compound & symmetry & system & functional & remark & result \\
\hline
ordered NaScS1.5Te0.5 & No. 5 & in the Na2Al2S3Te lattice & r2SCAN & without LO-TO splitting & maximum zone-center phonon frequency (no LO-TO splitting) 396 cm⁻¹ \\
K2Na2GeO4 & No. 12 & in the K2Na2SnO4 lattice & r2SCAN & - & lowest zone-centre optic mode frequency (negative when imaginary) -251.9 cm⁻¹ \\
Zr2PdAl3 & No. 166 & uniaxial strain ε = -1.5% along [1-100] & PBEsol & without LO-TO splitting & maximum zone-center phonon frequency (no LO-TO splitting) 467 cm⁻¹ \\
Mo2RuAl3 & No. 194 & - & MACE-MPA-0 (machine-learned potential) & without LO-TO splitting & maximum zone-center phonon frequency (no LO-TO splitting) 397 cm⁻¹ \\
Ag2HgSiSSe3 & No. 8 & - & TPSS & doubtful: the gap is so narrow that the bands may be inverted & electron effective mass m* 0.09 m_e \\
Be5Ti & No. 191 & - & PBEsol+SOC & - & electronic density of states near the Fermi level (within about 0.2 eV) 0.324 states/eV per atom \\
Cd2Zn2S3Se & R3m & - & r2SCAN & - & formation enthalpy -0.85 eV atom⁻¹ \\
La2Sc2InN5 & R3m & - & PBEsol & without LO-TO splitting & maximum zone-center phonon frequency (no LO-TO splitting) 547 cm⁻¹ \\